| Formula | Symmetry | System | Method | Work function [eV] |
|---|---|---|---|---|
| KTh2S4 | P21/m | (001) surface | r²SCAN | 1.2 |
| K2Na13 | P42/mnm, tetragonal | (001)-oriented surface | r²SCAN | 2.6 |
| CoNi | R-3m, rhombohedral | (01-15)-oriented surface | r²SCAN | 4.9 |
| Y2Ru3Ir | R-3m | (01-12) surface | r²SCAN | 3.7 |